crystal, symmetry, system, theory, remark, result
Ru₂Si, "Pnma, No. 62", "substrate-free layer, 0.99 nm thick, parallel to the (001) plane, 16 atomic layers, both faces Si-terminated and cut 0.24 Å above the next Ru layer, 300 K, current along [100]", PBEsol on rescaled r2SCAN geometries, not checked against measurements, ballistic conductance per width (Fermi level shifted by -0.2 eV) 5.05 G₀/nm; ballistic conductance per width (Fermi level shifted by -0.1 eV) 5.39 G₀/nm; ballistic conductance per width (Fermi level shifted by +0.1 eV) 5.45 G₀/nm; ballistic conductance per width (Fermi level shifted by +0.2 eV) 5.50 G₀/nm
aqueous [B(OH)2(OOH)-OH]⁻, -, before any attack on the bond shown by the dash, ωB97M-V/SMD//B3LYP-D4, -, B-O Wiberg bond order (bond to the leaving group) 0.80; intrinsic atomic orbital charge on the central B 0.90 e; intrinsic atomic orbital charge on the leaving O -0.84 e; HOMO energy -9.793 eV; LUMO energy (may be a diffuse state) 0.831 eV
amorphous SiO₂ with 4.1 OH/nm², -, "SiH4 adsorbed, 1.45 nm² cell, gas at 10 Pa", transition-state theory on ωB97M-V//r2SCAN+rVV10, not checked against measurements; one patch of a glass that a learned potential made; the slab has a lower form, "log10 of the equilibrium fractional coverage by the intact molecule, ignoring reactions (250 °C) -7.1"
wurtzite Al0.75Sc0.25N with Ca on 8.33% of the cation sites and Hf on 8.33% of the cation sites, -, "stress-free, one quasi-random Al28Sc12Hf4Ca4N48 cell, single domain", r2SCAN+rVV10, this method missed its lab check, "piezoelectric constant d33 27.8 pm/V; piezoelectric constant d31 -10.3 pm/V; piezoelectric constant d15 -2.9 pm/V; piezoelectric constant d33,f of a clamped film (along c) 13.74 pm/V"
an isolated pair of neutral S and Rb atoms, -, "lowest electronic state found, positive if the Rb end is positive", scalar-relativistic r2SCAN, -, dipole moment (1.1 Å apart) 0.27 D; dipole moment (1.2 Å apart) 0.64 D; dipole moment (1.3 Å apart) 0.85 D; dipole moment (1.4 Å apart) 0.84 D; dipole moment (1.5 Å apart) -0.19 D; dipole moment (1.6 Å apart) 0.15 D
amorphous Si3N4 with 4.3 NH2 and 4.3 NH per nm², -, "C atom (in C4F5; bonded to 2 F and C) of reacted hexafluorobutadiene (split into C4F5 (on N) and F (on Si)), coverage 0.86 per nm²", HSE06 ΔSCF on r2SCAN+rVV10 geometries, "not checked against measurements; one small patch, and a learned potential made the glass; the surface is metastable, as it has a lower form; other products may be lower; less sure, as electrons probably drifted into a level that the hole pulls down", core-level C 1s binding-energy shift (relative to C bonded to 2 F and C in gaseous C4F6) -2.49 eV
isolated Y⁰–Ir⁰ atom pair, -, "lowest electronic state found, head-on collision, by centre-of-mass energy", scalar-relativistic LDA, not checked against measurements, distance of closest approach (at 300 eV) 0.943 Å; distance of closest approach (at 1000 eV) 0.710 Å; distance of closest approach (at 3000 eV) 0.521 Å
atomic chlorine on the bare Ag(111) surface, -, coverage 0.87 per nm², rev-vdW-DF2, the same calculation in r2SCAN+rVV10 missed its lab check, adsorption energy (negative if bound) -3.13 eV; adsorption energy (against half a free Cl2 molecule) -1.71 eV
V_O–H complex near the Si(001)/Al₂O₃ interface, -, "0.2 Å into the amorphous Al2O3 from interface 1, the upper (001) face of Si against Al2O3", r2SCAN, one site in one model; a metastable level in HSE06; the same calculation in HSE06 missed its lab check, transition level above valence band of Si (+1/0) 0.73 eV
gaseous NbOBr3⁺, -, "doublet, cation of: tribromooxoniobium", ωB97X-D3(BJ), -, Hirshfeld charge on the Nb atom 0.88 e; Hirshfeld charge on the O atom -0.26 e; least positive Hirshfeld charge on one Br atom 0.03 e; most positive Hirshfeld charge on one Br atom 0.18 e; Hirshfeld spin population on the Nb atom -0.03; Hirshfeld spin population on the O atom 0.00
monoclinic HfO2, P21/c, "P on O's site, on the O site with 3 Hf neighbours at a mean 2.08 Å, net spin 1 μB at charge +6 and 0 μB at charge +5, in a metastable form at charge +5", r2SCAN, it has rearranged away from the named sites; one charge is never the lowest (negative U); an unsure charge correction, mass-weighted displacement ΔQ between the charge states (+6/+5) 6.10 amu^½ Å; largest displacement of an atom between the charge states (+6/+5) 0.64 Å
gaseous SiH2(OEt)2, -, name: diethoxysilane, PBE0-D3(BJ)//ωB97X-D3(BJ), not checked against measurements, vertical ionization energy 9.96 eV; adiabatic ionization energy 9.41 eV
amorphous Ga2O3, -, "O atom (bonded to 3 Ga; 3.73 Å from the defect) at an O vacancy holding two H (charge +2; as one H on metal and a hydroxyl; the missing O was bonded to 3 Ga; nearest metals Ga at 1.8 Å, Ga at 1.8 Å, Ga at 2.6 Å, Ga at 3.1 Å and Ga at 3.5 Å)", LAK on r2SCAN geometries, such values missed their lab check; a learned potential made the glass, quadrupole coupling C_Q of ¹⁷O -4.53 MHz
dmpd adsorbed on Ru(10-15), -, "dmpd: 2,4-dimethylpentadienyl", optB88-vdW//rev-vdW-DF2, the same calculation in rev-vdW-DF2 missed its lab check, formation energy (against CH4(g) and H2(g)) 3.22 eV
the gas-phase ion-pair formation e⁻ + Si(tBu)Cl2 → SiCl2⁻ + tBu⁺ + e⁻, -, -, PBE0-D3(BJ)//ωB97X-D3(BJ), not checked against measurements, thermochemical threshold energy at 0 K 7.19 eV
the gas-phase dissociation COS⁻ → CO + S⁻, -, -, ωB97M-V//ωB97X-D3(BJ), not checked against measurements; the ion is at best metastable, dissociation energy at 0 K 1.04 eV
aqueous cleavage of the Si-O bond of SiF2-O in the ring SiF2O(SiH2O)4 (a cluster model of SiO2) by F⁻, -, "3 further explicit waters, etchant at 1 mol/L, an alternative to the lowest path found, associative path", ωB97M-V/C-PCM//B3LYP-D4, this method missed its lab check, Gibbs energy barrier at 25 °C (largest rise from the reactants or any minimum reached first) 52.7 kJ/mol
Ta₄N₃, "I4/mmm, No. 139", "W substituting for Ta (W(Ta)), an ordered alloy, the lowest of the inequivalent sites", PBEsol on r2SCAN geometries, not checked against measurements, solution energy (against bulk W and bulk Ta) 1.35 eV
wurtzite CoO(0001) with 5.7 bridging OH per nm² (a model of cobalt's native oxide), -, "reaction Ru(dmbd)(CO)3 → Ru(dmbd)(CO)2* + CO (Ru(dmbd)(CO)3 = tricarbonyl(2,3-dimethylbutadiene)ruthenium), 1.40 nm² cell", HSE06-D3(BJ)//r2SCAN+rVV10, r2SCAN+rVV10 missed its lab check on barriers; a lower path may exist, activation barrier (from the adsorbed state) 1.69 eV; transition-state energy (relative to the separated reactants) 0.91 eV
zinc blende BP, "F4̄3m, No. 216", "interstitial O (Oᵢ), neutral", r2SCAN, -, distance from O to B (the nearest B) 1.39 Å; distance from O to P (the nearest P) 1.53 Å; distance from O to P (the 2nd nearest P) 2.40 Å; distance from O to B (the 2nd nearest B) 2.42 Å; distance from O to P (the 3rd nearest P) 2.57 Å
near-interface oxygen vacancy in a-Al₂O₃/a-InGa₃Zn₂O₈, -, "5.1 Å into the amorphous Al2O3 from interface 2, total charge +2, reaction: H in the O vacancy + H on a nearby anion → the vacancy + H2", HISS + transition-state theory with a kT/h prefactor, one path at one site in one model; the H2 is bound to the site; the reactants have a lower arrangement; not checked against measurements, log10 of the zero-point-corrected forward rate per second (at 125 °C) 4.1; log10 of the zero-point-corrected forward rate per second (at 400 °C) 7.9
3C-SiC, "F4̄3m, No. 216", "Zn substituting for C (Zn(C)), charge +1, 3 unpaired electrons, no free-carrier scattering, 1e20 defects/cm³", HSE06 (partly with r2SCAN force constants) + T-matrix and Boltzmann transport, "the same calculation in r2SCAN missed its lab check on dopants that give free carriers; the defect's scattering is probably a little low; leaves out scattering by the defect's spin or reorientation; from a small supercell, whose images affect the defect strongly", mean phonon-defect scattering rate from the force-constant change alone (2 THz) 0.20 ns⁻¹; mean phonon-defect scattering rate from the force-constant change alone (3 THz) 1.2 ns⁻¹; mean phonon-defect scattering rate from the force-constant change alone (4 THz) 5.6 ns⁻¹; mean phonon-defect scattering rate from the force-constant change alone (6 THz) 260 ns⁻¹; mean phonon-defect scattering rate from the force-constant change alone (8 THz) 140 ns⁻¹; mean phonon-defect scattering rate from the force-constant change alone (12 THz) 110 ns⁻¹
InNbS₂, "P6̄m2, No. 187", r2SCAN structure, HSE06 + Boltzmann transport with a constant relaxation time, the same calculation in r2SCAN missed its lab check on Hall coefficients for a constant mean free path, ordinary weak-field Hall coefficient at 295 K (negative if electron-like) (field along a) 2.64 ×10⁻¹⁰ m³/C; ordinary weak-field Hall coefficient at 295 K (negative if electron-like) (field along c) 1.33 ×10⁻¹⁰ m³/C; ordinary weak-field Hall coefficient at 295 K (negative if electron-like) (averaged over directions) 2.21 ×10⁻¹⁰ m³/C
wurtzite ZnO doped with 4.17% Ca on the cation sites, -, "stress-free, one quasi-random Zn46Ca2O48 cell, single domain", r2SCAN, not checked against measurements, "piezoelectric constant e33 1.32 C/m²; piezoelectric constant e31 -0.63 C/m²; piezoelectric constant e15 -0.49 C/m²; piezoelectric constant e31,f of a clamped film -1.36 C/m²"